Calculations on GaTaO4 (Pna21) with r²SCAN yield a phonon cutoff frequency of 851 cm⁻¹, a highest LO phonon frequency at Γ of 851 cm⁻¹, an average phonon frequency of 383 cm⁻¹, a first-moment Debye temperature of 736 K, a width of the widest forbidden frequency range between phonon bands of 0 cm⁻¹ and a zero-point energy of 71.3 meV atom⁻¹.
With r2SCAN + spin-orbit coupling, we obtain for electrons as charge carriers in potassium lithium bismuth oxide (KLi6BiO6) (R-3m) a 900 K Seebeck coefficient when doped to 1e+18 carriers per cubic centimeter of -564 μV/K, a 900 K Seebeck coefficient when doped to 1e+19 carriers per cubic centimeter of -367 μV/K, a 900 K Seebeck coefficient when doped to 1e+20 carriers per cubic centimeter of -181 μV/K and a 900 K Seebeck coefficient when doped to 1e+21 carriers per cubic centimeter of -53 μV/K.
Calculations on TaNiTe5 (Cmcm) with r2SCAN+rVV10 yield an rms atomic displacement of nickel per Cartesian direction at 298 K of 0.093 Å, an rms atomic displacement of tantalum per Cartesian direction at 298 K of 0.080 Å and an rms atomic displacement of tellurium per Cartesian direction at 298 K of 0.096 Å.
With r²SCAN, we obtain for bismuth magnesium ruthenium oxide (BiMgRuO6) (P-31c) an rms atomic displacement of bismuth per Cartesian direction at 298 K of 0.074 Å, an rms atomic displacement of magnesium per Cartesian direction at 298 K of 0.085 Å, an rms atomic displacement of ruthenium per Cartesian direction at 298 K of 0.063 Å and an rms atomic displacement of oxygen per Cartesian direction at 298 K of 0.081 Å.